First-principles data

[r2SCAN+rVV10] TiBr4 adsorbed on bare anatase TiO2(101), coverage 0.86 per nm², intact: net QTAIM charge of the adsorbate = 0.07 e, VL shift upon adsorption = 0.72 eV
[r2SCAN+rVV10//rev-vdW-DF2] the reaction CO2* → CO* + O* on Mo(110) precovered with 5.3 C per nm², 1.12 nm² cell (remark: the same calculation in rev-vdW-DF2 missed its lab check on clean surfaces' barriers; the layer has a lower arrangement that the search missed; the surface itself rearranges): transition-state energy relative to that on the clean surface, both referenced to the gas phase = -0.28 eV
[rev-vdW-DF2] H/Si(110) (H-capped everywhere but the reacting site), band of the Si-H stretch of SiH bonded to Ge and two Si (one mode per cell) at the reacting site before the step Si2H6(g) → Si2H5* + H* (at two bonded surface atoms (bare Ge and bare Ge)), slab model with a cell area of 1.3 nm²: mean bond length ⟨r⟩ of the stretching bonds = 1.511 Å
[rev-vdW-DF2] adsorbed tungsten cluster of 4 atoms on single-layer WS2, adsorbed without reacting with the surface (remark: the same calculation in r2SCAN+rVV10 missed its lab check; rests on an intact structure that is metastable against reacting with the surface): energy of the heaped or upright form less the flat-lying form = -1.17 eV
[ωB97M-V//PBE0-D3(BJ)] gas-phase reaction MoOF3 + SiH4 → Mo(O)HF2 + SiH3F (remark: not checked against measurements): molar enthalpy of reaction, Δ_rH_m, at 298 K = -44.7 kJ mol⁻¹, ΔG_rxn at 298 K and 1 bar = -46 kJ mol⁻¹, ΔG_rxn at 500 K and 1 bar = -48 kJ mol⁻¹, ΔG_rxn at 700 K and 1 bar = -51 kJ mol⁻¹
[transition-state theory on rev-vdW-DF2//r2SCAN+rVV10] amorphous Al2O3 with 7.2 OH/nm², MoOCl4 adsorbed on a full inhibitor layer of aniline (bound by aniline + OH* → C6H6N* + H2O; 4.5 per nm²), less one molecule per cell,, 1.11 nm² periodic slab, gas held at 10 Pa (remark: not checked against measurements; one patch of a glass that a learned potential made; the slab has a lower form; with estimated vibrations): log₁₀ of the equilibrium fractional surface coverage of the undissociated molecule at 400 °C, reactions excluded = -6.9
[B3LYP-D4/C-PCM with 12 explicit outer waters] [Zr(C5H7O2)(OH)3(H2O)] in water, octahedral, singlet, ligand bound by 2 carbonyl O; ligand, in any protonation state: acetylacetonate: mean bond length from Zr to the ligand's carbonyl O = 2.199 Å, mean zirconium–oxygen distance for coordinated OH⁻ = 2.023 Å, mean Zr–O(water) bond distance = 2.291 Å, number of hydrogen bonds donated to outer-sphere water molecules = 5, number of H-bonds accepted from outer-shell waters = 6
[RPBE//rev-vdW-DF2] CH3C(C)OH* on Ir(211) (remark: the same calculation in rev-vdW-DF2 missed its lab check): energy of formation from CH4(g), H2O(g) and H2(g) = 3.36 eV